Crystal	Space group	Method	Heat of formation [eV atom⁻¹]
CaYGa2	Pmmn	PBE	-0.56
cesium lanthanum tin hydride (CsLaSnH)	Cmcm	r2SCAN	-0.52